{"formula": "moly disilicide", "sg": "No. 139", "case": "cleavage along a (001) plane doped with Sn at Si sites, C11b structure, 2.44 Sn per nm² or 1 per 4 primitive cells of the plane, charge-neutral cell, cleaved between atomic planes 1.33 Å apart, Si-terminated on both sides", "xc": "PBEsol on rescaled r2SCAN geometries", "remark": "not checked against measurements", "change in rigid work of separation per Sn atom relative to the pure crystal [eV]": -1.55, "critical stress σc for rigid cleavage, estimated at the r²SCAN peak-stress opening [GPa]": 31.6, "relative change in maximum cleavage stress with respect to the pristine crystal, estimated at the separation where the r²SCAN traction peaks [%]": -11.8}